Computed values

Task: estimate the RPBE//r2SCAN+rVV10 result for the removal of one surface atom as TiCl4(g) on Cl-substituted anatase TiO2(101), with 2.6 O/nm² of the initially bare surface replaced by 2 Cl per O (surface area of 1.16 nm² per cell) (remark: not checked against measurements; an upper bound).
Answer: removal energy at the easiest site found, with any ligands taken from the surface 2.61 eV

Q: What does RPBE//r2SCAN+rVV10 give for the removal of one surface atom as H2O(g) on hydroxylated β-Ga2O3(010), with 5.8 terminal OH and 5.8 bridging OH per nm², after adsorbing 5.8 HCl per nm² (1.37 nm² cell) (remark: not checked against measurements; a rebuilt layer, which a real surface needn't reach; an upper bound)?
A: The removal energy at the easiest site found, with any ligands taken from the surface is 0.04 eV.